First-principles data

ferroelectric orthorhombic hafnium oxide was studied in PBE+D3(BJ), where its total energy with respect to the P21/c structure equals 18.53 meV per atom.
HfSe2 [Fm-3m] was studied in LAK (remark: doubtful: it includes the strain energy of another functional's geometry), where its total energy with respect to the P21/c structure equals 291.5 meV per atom.